r2SCAN+rVV10 gives SiHMe3 adsorbed on bare Cu(100) (coverage 0.99 per nm², intact) a q_ads (Bader, net) of 0.02 e and a work function change upon adsorption of -0.83 eV. r2SCAN+rVV10 predicts that a surface Si atom (bonded to 2 Si and Ge, and to C of the adsorbate; 0.4 Å below the adsorbate-free surface's top heavy atom) beside reacted Pt(MeCp)Me3 (split into C8H13Pt (on Ge and Si) and CH3 (on Si)) on pristine Si0.5Ge0.5(100) with buckled dimers in a p(2×2) arrangement (surface coverage 0.82 nm⁻²) (remark: one random arrangement of the alloy; other products may be lower) has a Si-Si bond distance of 2.36 Å, a r(Si-Ge) of 2.52 Å and a distance from surface Si to the bonded C atom of the adsorbate of 1.90 Å. r2SCAN on HSE06 geometries gives the Zr–Cu complex (Zr_Si–Cu_i) in α-quartz O2Si (defect charge +2, electron spin 1/2, point symmetry ~C1) a total net spin on copper atoms of 0.69 electrons, a total net spin on oxygen atoms of 0.31 electrons, a total net spin on silicon atoms of 0.00 electrons and a total net spin on zirconium atoms of 0.00 electrons. r2SCAN predicts that a Zn atom (bonded to 4 O; 3.91 Å from the defect) at an O vacancy holding one H (charge +1; as H on metal; the missing O was bonded to 4 Zn; nearest metals Zn at 1.7 Å, Zn at 2.0 Å, Zn at 2.2 Å, Zn at 2.7 Å and Zn at 3.2 Å) in amorphous Ga-Zn-O with Ga:Zn = 1:2 (remark: such values missed their lab check; a learned potential made the glass) has a ⁶⁷Zn quadrupole coupling constant (C_Q) of 24.9 MHz and an EFG asymmetry parameter η of 0.76.